DFT results

formula  case  method  mean Born effective charge of Ge [e]  mean Born effective charge of Zr [e]  mean Born effective charge of Sn [e]  mean Born effective charge of O [e]
(Ge, Sn)-codoped t-ZrO2 (P42/nmc) with dopants on 3.12% and 3.12% of cation sites, respectively  fully relaxed, single Zr30GeSnO64 SQS  r2SCAN+rVV10  3.87  5.43  4.44  -2.67